Computed values

Within SG4, Sc₂Pb₃O₆ (space group I4/mmm, tetragonal) (remark: without LO-TO splitting) is found to have a highest Γ-point phonon frequency of 594 cm⁻¹. Within DFT (PBEsol), Ni₂Au₇ (space group P3̄1m, trigonal) (remark: without LO-TO splitting) is found to have a highest Γ-point phonon frequency of 195 cm⁻¹. Ga₃Al₅Sb₄As₄ (space group Cm, monoclinic) was studied in PET-MAD-S 1.6 (machine-learned potential) (remark: without LO-TO splitting), where its highest Γ-point phonon frequency equals 401 cm⁻¹. Within hybrid DFT (HSE06), NiCd₆ (space group R3̄, rhombohedral) (remark: without LO-TO splitting) is found to have a highest Γ-point phonon frequency of 147 cm⁻¹. Within DFT (PBEsol), BiCs₂SbO₄ (space group C2, monoclinic) (remark: without LO-TO splitting) is found to have a highest Γ-point phonon frequency of 589 cm⁻¹. CaLaGaPb (space group Amm2) was studied in hybrid DFT (HSE06) (remark: without LO-TO splitting), where its highest Γ-point phonon frequency equals 170 cm⁻¹. NaCsBr₂ (space group P4/nmm, tetragonal) was studied in PBEsol+D3(BJ) (remark: without LO-TO splitting), where its highest Γ-point phonon frequency equals 227 cm⁻¹. PtLi₂Cl₆ (space group Fm3̄m, cubic) was studied in SevenNet-0+D3(BJ) (machine-learned potential) (remark: without LO-TO splitting), where its highest Γ-point phonon frequency equals 381 cm⁻¹.